With DFT (r2SCAN), we obtain for the (100) surface of potassium hydrosulfide (#63) (7.0 Å thick) a surface energy of 0.2 J/m². Calculations on the (11-20) surface of BaIrGeO6 (#149) (10.2 Å thick) with DFT-PBEsol (remark: not the ground state; doubtful: the cell isn't fully relaxed) yield a surface energy of 0.6 J/m². With GAM, we obtain for the (11-20) surface of barium metatantalate (#162) (10.7 Å thick) (remark: doubtful: it includes the strain energy of another functional's geometry) a surface energy of 0.7 J/m². Calculations on the (100) surface of ordered GaP0.2Sb0.8 (#44) (6.3 Å thick) with DFT (r2SCAN) yield a surface energy of 0.6 J/m².